Pt5LaSb [P-1], neutral Sb on the Pt site (Sb_Pt) (site 1 of 5), 42-site supercell, all Δμ = 0 relative to the elemental phases / DFT (PBEsol) / energy of formation: -0.06 eV
AlGa2N2As [P3m1], Zn on the Al site (Zn_Al) (3-fold site), site fraction 1/6 / DFT (r2SCAN) / substitutional energy: 0.50 eV
delafossite copper indium oxide, Al on the In site (Al_In), site fraction 1/7 / DFT (r2SCAN) / substitutional energy: -3.29 eV
Ni5GeAs2, (001) film, about 11 Å thick (on the ordered crystal's own axes), with Sb for the outermost As / OFR2 / workfunction: 4.55 eV